Computed values

Compound & Symmetry & Theory & Volume [Å³ per atom] \\
\hline
V2CdBr6 & C2/m & rev-vdW-DF2 & 26.7 \\
Ni3Pd3InSn & Pm & PBEsol & 14.2 \\